crystal	symmetry	case	functional	cleaving energy [J/m^2]
SiTe	No. 166	2D sheet, 2 layers	r2SCAN+rVV10	0.3